First-principles data

r2SCAN gives FeCoBi₂O₆ (space group P4mm, tetragonal) a critical temperature for antiferromagnetic order of 434 K, a magnetic ordering temperature in the mean-field approximation of 749 K, a Curie–Weiss θ of -784 K, a bandwidth of the spin-wave dispersion of 109 meV, a maximum magnon velocity of 33 km s⁻¹ and a lowest magnon velocity of 16 km s⁻¹.
r²SCAN+U predicts that Cu(HSeO3)2 (space group P21/c) has a critical temperature for antiferromagnetic order of 21 K, a magnetic ordering temperature in the mean-field approximation of 38 K, a Curie–Weiss θ of -36 K, a bandwidth of the spin-wave dispersion of 20 meV, a maximum magnon velocity of 13 km s⁻¹ and a lowest magnon velocity of 1.7 km s⁻¹.
r²SCAN+U gives CoSrP₂O₇ (space group P2₁/c, monoclinic) a critical temperature for antiferromagnetic order of 2.1 K, a magnetic ordering temperature in the mean-field approximation of 3.4 K, a Curie–Weiss θ of -3.0 K, a bandwidth of the spin-wave dispersion of 0.62 meV, a maximum magnon velocity of 0.30 km s⁻¹ and a lowest magnon velocity of 0.16 km s⁻¹.
r2SCAN gives SrRhP₂O₈ (space group C2/m, monoclinic) a critical temperature for antiferromagnetic order of 17 K, a magnetic ordering temperature in the mean-field approximation of 34 K, a Curie–Weiss θ of -52 K, a bandwidth of the spin-wave dispersion of 25 meV and a maximum magnon velocity of 14 km s⁻¹.